Simulation summary

formula; case; functional; remark; C 1s binding energy shift from the defect-free crystal in the initial-state approximation, for one atom 3.9 Å from the defect centre (lower value of 2 site types at this distance) [eV]; initial-state C 1s core-level binding energy shift relative to the pristine crystal for an atom 3.9 Å from the defect center (higher value of 2 inequivalent site types at that distance) [eV]; initial-state C 1s core-level binding energy shift relative to the pristine crystal for an atom 4.0 Å from the defect center [eV]
4H-carborundum; gallium–fluorine defect pair (Ga_Si–F_C), 4H polytype, charge state +2, Si site: 4 C neighbours at 1.89–1.90 Å, C site: 4 Si neighbours at 1.89 Å; r2SCAN meta-GGA; such values missed their lab check; 0.94; 1.02; 1.08